Computed values

Calculations on Sn5Ba [P6/mmm, hexagonal] with DFT (LDA) (remark: doubtful) yield a density of states within about 0.2 eV of the Fermi level of 0.419 states/eV per atom.